Calculated properties

When MnGa15As15Se in R3m, #160 is calculated with DFT-r2SCAN, the theoretical density is 5.21 g/cm3, the E_compound − E_competing phases is 26 meV per atom and the energy of cohesion is 3.31 eV per atom.
We ran r2SCAN+rVV10 on CsIr2B2 in Pmna, #53 and found that its theoretical density is 8.01 g/cm3, its E_compound − E_competing phases is 287 meV per atom, its energy of cohesion is 5.69 eV per atom and its density of states at the Fermi energy is 0.19 per eV per atom.
When Ca6TiO8 in Fm-3m, #225 is calculated with DFT-r2SCAN, the theoretical density is 3.31 g/cm3, the E_compound − E_competing phases is 15 meV per atom and the energy of cohesion is 5.94 eV per atom.
We ran DFT-r2SCAN on α-tin(II) sulfide in Pnma, #62 and found that its theoretical density is 4.90 g/cm3, its E_compound − E_competing phases is -79 meV per atom and its energy of cohesion is 3.60 eV per atom. As measured, it has a density of 5.08 g/cm³ (orthorhombic) and a cohesive energy of 682 kJ/mol (heats of formation).
When TlCoO2(OH)2 in Pc, #7 is calculated with r2SCAN+rVV10, the theoretical density is 7.04 g/cm3, the E_compound − E_competing phases is 66 meV per atom and the energy of cohesion is 3.97 eV per atom.
When La2WO6 in P2_12_12_1, #19 is calculated with DFT-r2SCAN, the theoretical density is 6.92 g/cm3, the E_compound − E_competing phases is -41 meV per atom and the energy of cohesion is 6.93 eV per atom.
We ran r2SCAN+rVV10 on Hf2Ta5Ge2C6 in P-3m1, #164 and found that its theoretical density is 12.95 g/cm3, its energy of cohesion is 8.01 eV per atom and its density of states at the Fermi energy is 0.29 per eV per atom.
We ran r2SCAN+rVV10 on Li19Ga8C48 in P-3m1 and found that its theoretical density is 2.79 g/cm3, its E_compound − E_competing phases is 16 meV per atom, its energy of cohesion is 5.76 eV per atom and its density of states at the Fermi energy is 0.15 per eV per atom.
We ran r2SCAN+rVV10 on CsLi4AlAs2S in Ibam, #72 and found that its theoretical density is 3.35 g/cm3, its E_compound − E_competing phases is 29 meV per atom and its energy of cohesion is 3.25 eV per atom.
We ran r2SCAN+U on Ni16SnSi7O32 in P-43m and found that its theoretical density is 5.48 g/cm3 and its E_compound − E_competing phases is 11 meV per atom.
When Nb2TeSe3I4 in Pc is calculated with r2SCAN+rVV10, the theoretical density is 4.96 g/cm3, the E_compound − E_competing phases is 77 meV per atom and the energy of cohesion is 3.56 eV per atom.
When LaBiO in P4/nmm, #129 is calculated with r2SCAN+rVV10, the theoretical density is 8.25 g/cm3, the energy of cohesion is 5.65 eV per atom and the density of states at the Fermi energy is 0.153 per eV per atom.
When Co5Ga in P4/mmm, #123 is calculated with DFT-r2SCAN, the theoretical density is 8.89 g/cm3, the E_compound − E_competing phases is 35 meV per atom, the energy of cohesion is 4.44 eV per atom and the density of states at the Fermi energy is 0.54 per eV per atom.
When NaLa2NS2 in P-3m1, #164 is calculated with DFT-r2SCAN, the theoretical density is 4.61 g/cm3, the E_compound − E_competing phases is 125 meV per atom and the energy of cohesion is 5.12 eV per atom.
We ran r2SCAN+rVV10 on K3TlNbO3F3 in Aem2 and found that its theoretical density is 4.62 g/cm3, its E_compound − E_competing phases is 17 meV per atom and its energy of cohesion is 4.79 eV per atom.
When BiOF (bismuth oxide fluoride) in Pbcm, #57 is calculated with r2SCAN+D4, the theoretical density is 9.30 g/cm3 and the E_compound − E_competing phases is -29 meV per atom. In the lab, BiOF (zavaritskite, P4/nmm) shows a density of 9.21 g/cm³ (calculated from X-ray cell).
When CaF2 in Pnma is calculated with DFT-r2SCAN, the theoretical density is 3.52 g/cm3, the E_compound − E_competing phases is 35 meV per atom and the energy of cohesion is 5.49 eV per atom. In the lab, CaF2 (CaF2 type, Fm-3m) shows a density of 3.18 g/cm³. In the lab, CaF2 (Fm-3m) shows a cohesive energy of 1548 kJ/mol (298 K, enthalpy of atomization at 25 C).
We ran DFT-PBEsol on La2Au in Pnma, #62 and found that its theoretical density is 9.09 g/cm3, its E_compound − E_competing phases is -5 meV per atom and its density of states at the Fermi energy is 0.98 per eV per atom.
When BiSbO4 in Pnna is calculated with DFT-r2SCAN, the theoretical density is 8.12 g/cm3, the E_compound − E_competing phases is -70 meV per atom and the energy of cohesion is 4.21 eV per atom.
When ordered Sr0.5Ca0.5O2H in P2_1/m, #11 is calculated with DFT-r2SCAN, the theoretical density is 3.17 g/cm3, the E_compound − E_competing phases is 25 meV per atom and the energy of cohesion is 4.51 eV per atom.
When SrMn3(P2O7)2 in P2_1/c, #14 is calculated with r2SCAN+U, the theoretical density is 3.69 g/cm3 and the E_compound − E_competing phases is -1 meV per atom.
We ran DFT-r2SCAN on ScW3N6 in P63/mcm and found that its theoretical density is 11.06 g/cm3 and its energy of cohesion is 6.55 eV per atom.
We ran r2SCAN+rVV10 on Sr7Pt4Ag2Sb6Cl2 in R-3m, #166 and found that its theoretical density is 7.02 g/cm3, its E_compound − E_competing phases is 32 meV per atom, its energy of cohesion is 4.28 eV per atom and its density of states at the Fermi energy is 0.38 per eV per atom.
We ran DFT-r2SCAN on ZrW2 in Fd-3m, #227 and found that its theoretical density is 13.72 g/cm3, its energy of cohesion is 7.34 eV per atom and its density of states at the Fermi energy is 0.388 per eV per atom. When ZrW2 (Fd-3m) is measured, the density is 14.31 g/cm³ (Cu2Mg type).